[PBEsol on r2SCAN geometries] single interstitial Ni atom in a-Ni50Ta50, relaxed from the largest voids, site-averaged (remark: the same calculation in r2SCAN missed its lab check; a learned potential made the glass; other atoms move most in some hops; single hops understate the barrier to diffusion): barrier of the easiest single hop = 1.36 eV
[PBEsol on r2SCAN geometries] single interstitial Hf atom in a-Ru70Ta30, relaxed from the largest voids, site-averaged (remark: the same calculation in r2SCAN missed its lab check; a learned potential made the glass; single hops understate the barrier to diffusion): barrier of the easiest single hop = 2.14 eV
[PBEsol on r2SCAN geometries] an extra Sb atom in amorphous Ta40W35Si25, relaxed from the largest voids, mean over sites (remark: the same calculation in r2SCAN missed its lab check; a learned potential made the glass; single hops understate the barrier to diffusion): barrier of the easiest single hop = 1.79 eV
[RPBE on r2SCAN geometries] single interstitial V atom in a-Ta50Si20N30, relaxed from the largest voids, site-averaged (remark: the same calculation in r2SCAN missed its lab check; a learned potential made the glass; single hops understate the barrier to diffusion): barrier of the easiest single hop = 1.39 eV